* 3C-SiC in F-43m, Cl on C's site, 3C polytype, charge +2, spin 1/2, about Td symmetry, nucleus: Cl with 4 Si at 2.30 to 2.31 Å, part of the defect, 2.3 Å from the atom with the most spin: HSE06 hybrid DFT (remark: the cell is far too small for this state; the isotropic part lacks core polarization; in a test radical the isotropic part was over 25% off the all-electron value) smallest-magnitude principal component of A(³⁵Cl) 98.5 MHz, intermediate-magnitude principal value of the ³⁵Cl hyperfine tensor 98.5 MHz, chlorine-35 hyperfine interaction principal value of greatest magnitude 98.5 MHz
* C in Fd-3m, Cl on C's site, charge -2, spin 1/2, about Cs symmetry, nucleus: Cl with 3 C at 1.73 to 2.06 Å, part of the defect, 2.06 Å from the atom with the most spin: HSE06 hybrid DFT (remark: the isotropic part lacks core polarization; in a test radical the isotropic part was over 25% off the all-electron value) smallest-magnitude principal component of A(³⁵Cl) 243 MHz, intermediate-magnitude principal value of the ³⁵Cl hyperfine tensor 243 MHz, chlorine-35 hyperfine interaction principal value of greatest magnitude 353 MHz